crystal & symmetry & system & theory & remark & result \\
\hline
CrGa & Pm-3m & +1.6% uniaxial strain along [111], other dimensions held & PBEsol+DMFT & - & largest lasting moment of a d shell in the paramagnet 2.976 μB; largest instantaneous moment of a d shell 3.365 μB \\
tetragonal gadolinium manganese ruthenium germanide (GdMnRuGe$_{2}$) & I$\bar{4}$m2, #119 & - & PBEsol+DMFT & not the ground state & largest lasting moment of a d shell in the paramagnet 2.757 μB; largest instantaneous moment of a d shell 3.097 μB \\
Heusler FeCo$_{2}$Ge & Fm$\bar{3}$m, #225 & - & PBEsol+DMFT & - & largest lasting moment of a d shell in the paramagnet 2.548 μB; largest instantaneous moment of a d shell 2.742 μB \\
orthorhombic intermetallic IrRh$_{2}$Fe$_{3}$Pt$_{2}$ & Fmmm, #69 & lattice fixed to that of IrRh$_{2}$Fe$_{3}$Co$_{2}$ & PBEsol+DMFT & - & largest lasting moment of a d shell in the paramagnet 1.893 μB; largest instantaneous moment of a d shell 2.433 μB; mass enhancement of the quasiparticles 2.778 \\
tetragonal intermetallic CoPd$_{4}$Zn & P4/mmm, #123 & - & PBEsol+DMFT & - & largest lasting moment of a d shell in the paramagnet 1.884 μB; largest instantaneous moment of a d shell 1.986 μB \\
trigonal lanthanum rhodium oxide (LaRh$_{2}$O$_{6}$) & P$\bar{3}$1m, #162 & biaxial ε$_{∥}$ = -2.4%, (10$\bar{1}$0) plane & PBEsol+DMFT & - & largest lasting moment of a d shell in the paramagnet 0.529 μB; largest instantaneous moment of a d shell 1.485 μB; mass enhancement of the quasiparticles 1.454 \\
monoclinic intermetallic Co$_{6}$PtPd & Cm, #8 & - & PBEsol+DMFT & - & largest lasting moment of a d shell in the paramagnet 1.134 μB; largest instantaneous moment of a d shell 1.731 μB; mass enhancement of the quasiparticles 2.772 \\
tetragonal scandium chromium germanide (ScCr$_{2}$Ge$_{2}$) & I4/mmm, #139 & biaxial ε$_{∥}$ = -1.5%, (001) plane & PBEsol+DMFT & - & largest lasting moment of a d shell in the paramagnet 2.313 μB; largest instantaneous moment of a d shell 2.964 μB \\
W5Co & Cmmm & -2.25% uniaxial strain along [100] & PBEsol+DMFT & - & largest lasting moment of a d shell in the paramagnet 1.009 μB; largest instantaneous moment of a d shell 1.662 μB; mass enhancement of the quasiparticles 2.045 \\
CoPt3 & Pm-3m & -0.75% uniaxial strain along [110] & PBEsol+DMFT & - & largest lasting moment of a d shell in the paramagnet 1.729 μB; largest instantaneous moment of a d shell 1.964 μB; mass enhancement of the quasiparticles 3.865 \\
orthorhombic intermetallic Hf$_{4}$Ru$_{3}$Co & Pmmm, #47 & - & PBEsol+DMFT & - & largest lasting moment of a d shell in the paramagnet 0.574 μB; largest instantaneous moment of a d shell 1.511 μB; mass enhancement of the quasiparticles 1.521 \\
tetragonal intermetallic Mn$_{5}$Fe$_{2}$Pt$_{3}$ & P4/mmm, #123 & lattice fixed to that of Mn$_{5}$Fe$_{2}$Ni$_{3}$ & PBEsol+DMFT & - & largest lasting moment of a d shell in the paramagnet 3.521 μB; largest instantaneous moment of a d shell 3.688 μB \\